Calculated properties

Q: What does r²SCAN give for Sc2HfCo5B2 [P4/mbm]?
A: The ΔEf is -0.45 eV/atom.

Task: estimate the r²SCAN result for IrPt3Sn4 [P2/m].
Answer: ΔEf -0.53 eV/atom

Q: What does r2SCAN+rVV10 give for CuZnSn2As4 [I-4]?
A: The ΔEf is -0.13 eV/atom.

Q: What does r²SCAN give for Fr3Pb4F12 [Im-3m]?
A: The ΔEf is -2.59 eV/atom.

Task: estimate the r²SCAN result for LiAuSe [Fddd].
Answer: ΔEf -0.74 eV/atom

Q: What does r2SCAN+rVV10 give for Hg3PuO2F6 [Cmmm]?
A: The ΔEf is -2.21 eV/atom.

Task: estimate the r²SCAN result for TiTaNbW [Cmm2].
Answer: ΔEf 0.01 eV/atom

Q: What does r²SCAN give for Sr2Au15Sn2 [R-3m]?
A: The ΔEf is -0.31 eV/atom.